sapphire (Al2O3), nearest-neighbor O_i–O_i pair, charge -1, spin 1/2, about C1 symmetry, nucleus: Al with 7 O at 1.89 to 2.17 Å, 1.91 Å from the atom with the most spin; HSE06 (remark: this charge is never the stable one; the isotropic part lacks core polarization); isotropic ²⁷Al hyperfine coupling a: -40.5 MHz; axial ²⁷Al hyperfine coupling b (A∥ = a + 2b): 0.90 MHz
amorphous Si3N4 with 4.3 NH2 and 4.3 NH per nm², H2O adsorbed on a full inhibitor layer of hexafluoroacetylacetone (enol) (bound by Hhfac + NH2* → C5HO2F6* + NH3; 1.7 per nm²), 1.16 nm² cell; rev-vdW-DF2//r2SCAN+rVV10 (remark: r2SCAN+rVV10 missed its lab check on layers' densities and losses; one patch of a glass that a learned potential made; the slab has a lower form); molecular adsorption energy (negative if bound): -0.30 eV
ZnGaInO4 (#10), Zn_In, Ga and Zn ordered in rows, charge -1, on the In site with 6 O at 2.15 to 2.21 Å, atom: O with 1 Ga at 1.91 Å, 2 In at 2.18 to 2.20 Å and 1 Zn at 2.22 Å, 2.2 Å from the defect; PBEsol ΔSCF on r2SCAN geometries (remark: such values missed their lab check); core-level O 1s binding-energy shift (relative to the same site in the perfect crystal): -0.56 eV; core-level O 1s binding-energy shift (relative to the mean over O's sites in the perfect crystal): -0.68 eV
Zn and Ge co-doped wurtzite AlN (25% and 25% of cation sites, respectively), stress-free, one quasi-random Al24Zn12Ge12N48 cell; r2SCAN+rVV10; volume per cation site: 21.79 Å³; c/a ratio: 1.621; mean internal parameter u: 0.3774
NiSi (#62), free-standing (010) nanofilm (thickness 1.17 nm), 7 atomic layers, 300 K, current along [001]; PBEsol on rescaled r2SCAN geometries (remark: not checked against measurements); ballistic conductance per width (Fermi level shifted by -0.2 eV): 7.38 G₀/nm; ballistic conductance per width (Fermi level shifted by -0.1 eV): 6.79 G₀/nm; ballistic conductance per width (Fermi level shifted by +0.1 eV): 6.80 G₀/nm; ballistic conductance per width (Fermi level shifted by +0.2 eV): 7.09 G₀/nm
ethanol adsorbed on clean Pd(111), coverage 0.95 per nm², intact; r2SCAN+rVV10 (remark: this method missed its lab check); adsorption energy (negative if bound): -0.84 eV
Si (#227), substitutional Ga on the Si site at the 90° Shockley partial dislocation, Burgers vector 1/6⟨112⟩, line along ⟨110⟩, glide plane (111), core structure: glide set, with the double-period reconstruction, one defect per 15.4 Å of line; r2SCAN (remark: this method missed its lab check); binding energy to the dislocation (positive if they attract, charge -1): 0.37 eV
the gas-phase oxidative addition Rh(acac) + H2O → RhH(acac)(OH), acac: acetylacetonate; ωB97M-V//ωB97X-D3(BJ); Eckart tunneling factor at the highest transition state (100 °C, singlet path): 2; Eckart tunneling factor at the highest transition state (200 °C, singlet path): 1.5; Eckart tunneling factor at the highest transition state (300 °C, singlet path): 1.3; Eckart tunneling factor at the highest transition state (400 °C, singlet path): 1.2